Calculated properties

When Pd substituting for Mo in 2H-MoS2 (P63/mmc) (1 in 18) is calculated with rev-vdW-DF2, the substitution energy is 4.81 eV.
When a lanthanum dopant on a zirconium site in NbZrO4F (P2221) (substitution level 1/4) is calculated with r²SCAN, the substitution energy is 2.54 eV.
We ran PBEsol on an indium dopant on a tin site (4-fold site) in Sn3AlCu4La2 (C222) (substitution level 1/9) and found that its substitution energy is 0.37 eV.
We ran r²SCAN on a carbon dopant on an oxygen site in niobium monoxide (NbO) (Pm-3m) (substitution level 1/12) and found that its substitution energy is 4.20 eV.